{"compound": "YFeSb2O6", "space_group": "P-31c", "method": "r²SCAN+U", "modulus of rigidity [GPa]": 18, "elastic modulus (E) [GPa]": 45}